| formula | space group | system | method | remark | smallest-magnitude principal value of the ²⁹Si hyperfine tensor [MHz] | median-magnitude eigenvalue of A(²⁹Si) [MHz] | largest-magnitude principal value of the ²⁹Si hyperfine tensor [MHz] |
|---|---|---|---|---|---|---|---|
| 4H-SiC | - | Ti-on-Si substitution complexed with a Cl-on-C substitution (Ti_Si–Cl_C), 4H polytype, charge +2, spin 1/2, on the quasi-cubic site of C and the quasi-cubic site of Si, about Cs symmetry, nucleus: Si with 3 C at 1.82 to 1.83 Å and 1 Cl at 2.28 Å, 3.9 Å from the atom with the most spin, mean of 2 alike | HSE | the isotropic part lacks core polarization | -6.16 | -6.28 | -8.89 |
| alpha-quartz SiO2 | - | O interstitial complexed with a S-on-O substitution (O_i–S_O), charge +1, spin 1/2, about C1 symmetry, nucleus: Si with 3 O at 1.57 to 1.59 Å and 1 S at 2.17 Å, 2.17 Å from the atom with the most spin | HSE | the isotropic part lacks core polarization | 17.0 | 17.4 | 18.6 |
| beta-Si3N4 | P63/m | Si-on-N antisite defect complexed with a Si-on-N antisite defect (Si_N–Si_N), charge -1, spin 1/2, on the N site with 3 Si at a mean 1.73 Å and the N site with 3 Si at a mean 1.73 Å, about C1 symmetry, nucleus: Si with 3 N at 1.73 Å and 1 Si at 2.19 Å, 3.81 Å from the atom with the most spin | HSE | this charge is never the stable one; the isotropic part lacks core polarization | -35.0 | -35.2 | -40.5 |
| zinc-blende Si0.5Ge0.5 | F-43m | Mn-on-Si substitution (Mn_Si), an ordered alloy, charge 0, spin 3/2, about C3v symmetry, nucleus: Si with 4 Ge at 2.38 to 2.40 Å, 3.92 Å from the atom with the most spin, mean of 3 alike | HSE | may be spin-contaminated; sensitive to the k-mesh; the isotropic part lacks core polarization | -3.66 | -4.18 | -4.84 |